DFT-r2SCAN gives LaVON in P4/nmm an electric field gradient V_zz at La of -14.1 ×10²¹ V/m², an EFG asymmetry parameter η at the La site of 0.00, an abs(C_Q) for La of 70.3 MHz, a highest zero-field quadrupole resonance frequency of the La nuclei of 15.1 MHz, an electric field gradient V_zz at V of 9.96 ×10²¹ V/m² and an EFG asymmetry parameter η at the V site of 0.00.
DFT-r2SCAN predicts that hexagonal Zr6NiBi2 in P-62m has a lightness (L*) of 76, an a* (CIELAB colour) of 1, a b* coordinate in CIELAB colour space of 4 and a chroma C* of 5.
r2SCAN shifted to the HSE06 gap predicts that orthorhombic Y2MgS4 in Pnma has a refractive index extrapolated to infinite wavelength of 2.22, an optical permittivity ε_opt of 4.93, an optical constant n at 589 nm of 2.32, a Δn (long-wavelength limit) of 0.024, a birefringence at a wavelength of 589 nm of 0.034 and an Abbe coefficient of 17.
DFT-r2SCAN predicts that Pd9CuSb2 in P4/mmm has an optical absorption per unit volume of a small spherical particle in water between 400 and 700 nm of 14 μm²/μm³ and an optical absorption per unit volume of a small spherical particle in water between 700 and 1350 nm of 3.2 μm²/μm³.
DFT-r2SCAN predicts that tetragonal Ca3ScAg4 in P4/mmm has an enthalpy of formation of -0.26 eV/atom.
DFT-r2SCAN predicts that orthorhombic Sr3Au2Al3 in Cmcm has an enthalpy of formation of -0.54 eV/atom.
r2SCAN+rVV10 predicts that triclinic C13H19N5O3 in P-1 has a nitrogen 2p occupation number per atom of 3.5 and an occupied N 2p band center relative to the valence band maximum of -4.54 eV.
DFT-r2SCAN gives CeAgPb in P63mc a net magnetic moment μ of 0.00 μB/atom.